Simulation summary

Ag3AuSe2 (R32) / DFT-r2SCAN / calculated energy gap between occupied and unoccupied states: 0.173 eV
ordered Sn0.0625Ge0.0625Si0.875 (No. 160), neutral V_Si center (site 14 of 14), 48-atom cell / DFT-HSE06 / calculated energy gap between occupied and unoccupied states: 0.000 eV
gamma-dinickel orthosilicate, H_O center, 12.5% H / DSH / calculated energy gap between occupied and unoccupied states: 2.185 eV / net spin magnetization integrated over the cell: 7 μ_B / maximum spin magnetic moment on a single atom: 1.840 μ_B
yttrium oxyorthogermanate (Y2GeO5) (No. 15), Si_O center (site 5 of 5), 1 in 20 / DD-r2SCANH / calculated energy gap between occupied and unoccupied states: 3.080 eV
In7Te10 (R32), Fe substituting for In (site 1 of 3), 1 in 14 / DFT-PBEsol (remark: doubtful: the moment doesn't fit the electron count, so bands are partly filled on this k-mesh) / calculated energy gap between occupied and unoccupied states: 0.000 eV
gamma-tellurium(IV) oxide, vanadium atom occupying a tellurium lattice site, 1 in 8 / DFT-HSE06 / calculated energy gap between occupied and unoccupied states: 2.979 eV / net spin magnetization integrated over the cell: 1 μ_B / maximum spin magnetic moment on a single atom: 0.995 μ_B
Hg10SSeTe8 (No. 1), P_Te center (site 7 of 8), 1 in 16 / DFT-HSE06 / calculated energy gap between occupied and unoccupied states: 0.000 eV
wurtzite boron monophosphide (No. 186), Se_B center, 1 in 36 / r2SCAN+rVV10 / calculated energy gap between occupied and unoccupied states: 0.000 eV
In7GaAs7Sb (No. 8), neutral V_As center (site 4 of 5), 32-atom cell / DFT-r2SCAN / calculated energy gap between occupied and unoccupied states: 0.000 eV
In3Al3PSb5 (No. 156), neutral In_Al center (site 3 of 3), 36-atom cell / HSEsol / calculated energy gap between occupied and unoccupied states: 0.192 eV
Ga5AlAs2Sb4 (Cm), neutral Sb-on-As antisite (next to 2 Al and 2 Ga), 36-atom cell / vdW-DF2 / calculated energy gap between occupied and unoccupied states: 0.000 eV
Be3HgZn2Te6 (P3m1), neutral Te vacancy (next to 3 Be and 1 Hg), 36-atom cell / DSH (remark: doubtful: the moment doesn't fit the electron count, so bands are partly filled on this k-mesh) / calculated energy gap between occupied and unoccupied states: 0.000 eV / net spin magnetization integrated over the cell: 1 μ_B / maximum spin magnetic moment on a single atom: 0.136 μ_B